Calculated properties

At the rev-vdW-DF2 level, CH3C(CH3)NCH(ads) → CH3C(CH2)NCH(ads) + H(ads) on Si-terminated CoSi2(111) (remark: this method missed its lab check) shows an activation energy from the adsorbed reactant of 0.99 eV.

At the rev-vdW-DF2 level, the reaction Ru(C2H5)Cp(CO)2* → Ru(C2H4)Cp(CO)2* + H* on Ru(0001) precovered with 3.1 C2H5 per nm² (A = 1.59 nm²) (remark: this method missed its lab check on clean surfaces' barriers; the barrier may be too high, as the path starts above the reactants' lowest state) shows an activation energy from the adsorbed reactant of 1.15 eV, an apparent activation barrier, referenced to the gas-phase reactant of -1.58 eV and a transition-state energy relative to that on the clean surface, both referenced to the gas phase of 0.53 eV.

According to optB88-vdW//rev-vdW-DF2, MoO(CH3)Cl* dissociation to MoO(CH3)* + Cl* at the (110) surface of molybdenum (remark: the same calculation in rev-vdW-DF2 missed its lab check) has an activation energy from the adsorbed reactant of 0.14 eV.

At the rev-vdW-DF2 level, the reaction Rh(acac)* → Rh* + acac* on Rh(111) (acac: acetylacetonate) (remark: this method missed its lab check; the saddle has no imaginary mode on a rigid slab) shows an activation energy from the adsorbed reactant of 0.55 eV.